First-principles data

Crystal & System & Method & Si-Si separation at the saddle point (bond formed in the reaction) [Å] & H–Si separation at the saddle point for the bond that forms [Å] & d$_{TS}$(Si–H) of the bond cleaved in the reaction [Å] & Interatomic Si–Si distance at the TS for a bond that breaks [Å] & Lower bound for the imaginary normal-mode frequency of the first-order saddle point [1/cm] \\
\hline
H-capped silicon (100)-(2×1) surface, one H on each atom of the dimers & reaction Si3H8 → SiH(SiH3)2* + H* (opening one of the surface's Si-Si bonds), supercell area of 1.18 nm² & r2SCAN+rVV10 & 3.52 & 1.66 & 1.57 & 3.51 & 116 \\